Computed values

Compound  Symmetry  Method  Incompressibility [GPa]
L12 TiNi3  Pm-3m, No. 221  PET-OMat-S (machine-learned potential)  194